{"compound": "CdHgSbF", "space_group": "P-6m2", "system": "on the lattice of CdHgAsF", "method": "PBE+D3(BJ)", "mean distance to the nearest neighbour [Å]": 2.569, "mean distance from the Sb site to its 5 nearest neighbours [Å]": 2.628}